r2SCAN+rVV10 predicts that the etch step (*N)2(*NH)SiF + HCl(g) → (*N)(*NH)SiClF + *NH (HCl breaking the Si-N back bond (to *N)) on amorphous Si3N4 with NH2 and NH surface densities of 4.3 and 4.3 nm⁻² (Si site with initial bond lengths Si-F 1.61 Å and Si-N 1.70, 1.78, 1.82 Å, breaking the 1.78 Å bond, 1.16 nm² cell) (remark: a proton is already shared or passed in the adsorbed state; one patch of a glass that a learned potential made; one site of one small amorphous model; the surface is metastable, as it has a lower form) has a zero-point correction to the adsorption energy before reaction of 0.16 eV.
r2SCAN+rVV10 gives the etch step *RuCl2 + *Cl → RuCl3(g) (the Ru is an adatom, and takes Cl from the terrace) on Ru(10-10) with 1.1 Cl/nm² on the terrace (surface unit cell of 0.92 nm²) (remark: its electronic state is in doubt; r2SCAN+rVV10's magnetism here may be an artefact) a Bader charge of the reacting Cl atom at the transition state of -0.51 e.
DD-RSH-CAM gives Nb on Zr's site in ZrSiO4 (I41/amd) (remark: the carriers may be the host's own; a charge may not be stable; this method missed its lab check) a lowest stable charge of -1 e.
rev-vdW-DF2 predicts that the reaction Ni(CH2CHCH2)2* → Ni(CH2CHCH2)* + CH2CHCH2* on Al/Ni-terminated NiAl(110) precovered with 5.3 C2H5 per nm² (0.94 nm² surface supercell) (remark: this method missed its lab check on clean surfaces' barriers; the layer has a lower arrangement that the search missed; the layer rearranges into a higher form than its reference, and a lower one may exist) has an activation barrier from the adsorbed reactant of 1.69 eV and an energy of the transition state relative to the gas-phase reactant of 1.22 eV.
LDA on r2SCAN+rVV10 geometries gives an MFM capacitor at 0 V (ferroelectric: Pca21 Hf0.5Zr0.5O2 (111), both electrodes: Rh (111)) (6 cation planes thick, ordered alloy, fcc Rh strained to fit the film, abrupt single-domain model, polarization counted from cubic fluorite, with 1/2 O removed for each outermost cation at its top interface) (remark: not checked against measurements; such voltages were far off in lab checks, mostly with the wrong sign) a built-in voltage (top electron barrier minus bottom, at zero displacement field) of -0.21 V.
r2SCAN molecular dynamics gives the recoil ejection of HfBr from the surface of initially bare monoclinic HfO2(-111), then modified (O replaced by 2 Br: 3.1 per nm²) (kick along the outward normal to the group HfBr as a whole with ligands that it shared with its neighbours, which has 4 Hf-O, 1 Hf-Br and 1 Br-Hf bonds to the surface and whose Hf lies 2.50 Å below the highest atom, 1.31 nm² cell at 0 K, one trajectory after a recoil of 27.44 eV) a gain in potential energy (at 275.31 fs) of 17.29 eV.
HSE06 on r2SCAN geometries gives an In atom (bonded to 5 O; 3.77 Å from the defect) at an O vacancy (charge +2; the missing O was bonded to 2 In and 2 Zn; nearest metals Zn at 2.0 Å, In at 2.2 Å, Zn at 2.3 Å, In at 2.4 Å and In at 3.6 Å) in amorphous In-Zn-O with In:Zn = 2:1 (remark: such values missed their lab check, which had only other elements; a learned potential made the glass; includes a lasting rearrangement of the glass) a quadrupole coupling C_Q of ¹¹⁵In of 194 MHz.
rev-vdW-DF2 predicts that Al(CH3)F2* → Al(CH3)F* + F* on Rh(100) has a Al-F distance in the transition state (breaking bond) of 2.50 Å, a magnitude of the transition state's imaginary frequency (rigid slab) of 159 cm-1, a net Bader charge on the adsorbate in the transition state of 0.00 e and a zero-point correction to the forward barrier of -0.03 eV.
PBEsol on r2SCAN+rVV10 geometries predicts that Cd-substituted rocksalt MgO (8 Cd_Mg per 16-f.u. cell) (one SQS realization, zero-stress geometry, s.g. P1, a ≤ b ≤ c in pseudocubic notation) (remark: this method missed its lab check) has an optical permittivity along a of 4.81, an optical permittivity along b of 4.81 and an optical permittivity along c of 4.81.
HSE06 on r2SCAN+rVV10 geometries gives a freestanding ZrO2 membrane with (100) faces and 6 cation layers, derived from the polar oIII polymorph (Pca2_1) (c as the polar axis, 1 surface oxygen exchanged one-for-one for NH on each side per 26 Å² cell) (remark: not checked against measurements; the bare film is only metastable; sensitive to the arrangement of H) a change in ionisation energy from the bare film (from the bulk band edge, mean of both faces) of -1.02 eV.
HSE06 predicts that the (P(Si)–Zr(Si)) defect complex in α-quartz SiO2 (P3221) (most stable geometry for each charge state) (remark: not checked against measurements) has a relaxation volume (charge +1, Fermi level at the valence band top) of 12.9 Å³, a relaxation volume (charge +1, Fermi level at the conduction band bottom) of 29.8 Å³, a slope of the formation energy with tensile biaxial strain in the (001) plane (charge +1, Fermi level at the valence band top) of -45 meV/%, a slope of the formation energy with tensile strain under uniaxial stress along [100] (charge +1, Fermi level at the valence band top, minimum over orientations) of -57 meV/% and a slope of the formation energy with tensile strain under uniaxial stress along [100] (charge +1, Fermi level at the valence band top, maximum over orientations) of 44 meV/%.
r2SCAN+rVV10//rev-vdW-DF2 gives the surface reaction Si2H6(ads) → 2 SiH3(ads) on Si-terminated tetragonal WSi2(112) with 8.0 Cl per nm² coadsorbed (1.24 nm² surface supercell) (remark: the same calculation in rev-vdW-DF2 missed its lab check on clean surfaces' barriers; the surface itself rearranges; the layer has a lower arrangement that the search missed; may include a further rebuilding of the surface; no saddle, and the path may rise further) an energy of the proposed path's top above the adsorbed reactant of 2.92 eV and an energy of the proposed path's top above the separately adsorbed products of 3.21 eV.
DD-r2SCAN predicts that the (Be(Ga)–Ca(Ga)) defect complex in beta-Ga2O3 (most stable geometry for each charge state) (remark: the supercell may bias an open shell's anisotropy; not checked against measurements) has a lowest principal value of the elastic dipole (positive if it expands the crystal) (charge -1, Fermi level at the valence band top) of 2.7 eV, a middle principal value of the elastic dipole (positive if it expands the crystal) (charge -1, Fermi level at the valence band top) of 6.4 eV and a highest principal value of the elastic dipole (positive if it expands the crystal) (charge -1, Fermi level at the valence band top) of 9.0 eV.
optB88-vdW//rev-vdW-DF2 predicts that AlH3(N(CH3)3) adsorbed on Ir(111) precovered with 1.9 hfac per nm² (1.61 nm² cell, hfac: hexafluoroacetylacetonate) (remark: the same calculation in rev-vdW-DF2 missed its lab check on clean surfaces; it may split as it lands) has an adsorption energy (negative if bound) of -4.86 eV.
r2SCAN on HSE06 geometries gives the Ag(Al) defect in 2H-AlN (charge state 0, total spin 1, approximate point group C1) a net spin on all the Ag atoms of 0.47 electrons, a net spin on all the Al atoms of 0.04 electrons and a net spin on all the N atoms of 1.50 electrons.
harmonic transition-state theory on optB88-vdW//rev-vdW-DF2 gives the reaction SiH3N(CH3)2* → N(CH3)2* + SiH3* on Si-terminated Mo3Si(110) precovered with 16.3 O per nm² (1.35 nm² cell) (remark: the same calculation in rev-vdW-DF2 missed its lab check on clean surfaces' barriers; the barrier may be too high, as the path starts above the reactants' lowest state; the surface itself rearranges; counts from the reactant's rearranged layer; the top may be too high, as its layer is in a higher form than the reactant's; the search may have missed a lower arrangement of the layer; may include a further rebuilding of the surface; any barrier to entering the layer is left out; may be too fast, as any rise to the separated fragments isn't counted) a log10 of the reaction probability per collision from the gas (300 °C, if the layer doesn't block it) of -6.4.
r²SCAN gives V_N near the a-Al2O3/a-Si3N4 interface (a-Si3N4 side, 4.1 Å from interface 2, site with 2 Si nearest neighbors) (remark: one site in one model; its rebonding leaves an atom further out short of a bond; not converged with the cell's size; the same calculation in HSE06 missed its lab check) an effective correlation energy U (charge +2) of -0.39 eV.
r²SCAN predicts that a Zn atom (bonded to 4 O at 1.87 to 2.06 Å) in amorphous InGaZnO_x (In/Ga/Zn molar ratio 3/1/1) (no defects, quench #5) (remark: such values missed their lab check; a learned potential made the glass) has a quadrupole coupling C_Q of ⁶⁷Zn of 29.8 MHz and a field-gradient asymmetry η of 0.77.
RPBE on r2SCAN geometries gives Bi diffusion via vacancies in Nb2N (P-31m) (replacing niobium, with a niobium-site vacancy as its partner) (remark: the same calculation in r2SCAN missed its lab check) an activation energy of diffusion at a fixed vacancy concentration of 2.45 eV.
PBE0-D3(BJ)//ωB97X-D3(BJ) predicts that the gas-phase dissociative ionization e⁻ + BMe2(tBu) → BMe(tBu)⁺ + CH3 + 2 e⁻ (remark: not checked against measurements) has a thermochemical threshold energy at 0 K of 10.07 eV.
PBEsol on r2SCAN geometries gives Cr on Au's site in AuAl2 (Fm-3m) (remark: not checked against measurements) a solution energy (against bulk Cr and bulk Au) of 3.29 eV.
r²SCAN gives an In atom (bonded to 6 O; 3.78 Å from the defect) at an O vacancy (charge 0; the missing O was bonded to 1 In and 2 Zn; nearest metals In at 1.2 Å, Zn at 1.8 Å, Zn at 1.8 Å, In at 3.4 Å and Zn at 3.5 Å) in amorphous In-Zn oxide (In:Zn = 1:1) (remark: not checked against measurements; a learned potential made the glass; with the core hole its sign may differ) an initial-state In 1s binding-energy shift (relative to its element's mean in the defect-free film) of -0.07 eV and an initial-state In 1s binding-energy shift (relative to the same atom without the defect) of -0.28 eV.
r2SCAN+rVV10 predicts that the band of the Pt-O stretch of O bonded to Pt and Ru (mixed with the symmetric Pt-O stretch of O bonded to three Pt; 2 modes per cell) at the reacting site after the step RuO4 → RuO3* + O* on clean Pt(111) (1.1 nm² supercell) (remark: not checked against measurements; the product may have lower forms) has an infrared intensity (per cell, field normal to the surface) of 4.6 km/mol.
PBE0-D3(BJ) on r2SCAN+rVV10 geometries gives the reaction Na-O + NH3 → Na-NH2 + H-O of one molecule with one Na-O bond in amorphous Na2Si2O5 (at one 2.33 Å bond picked as typical, with the attacked Na bonded to 5 O, and the leaving O to 1 Si and 3 Na at angles of 94°, 101° and 113° to the bond) (remark: a learned potential made the glass) a calculated gap of the cell at Γ (before the molecule comes) of 6.00 eV and a calculated gap of the cell at Γ (with the molecule beside it, before it reacts) of 6.16 eV.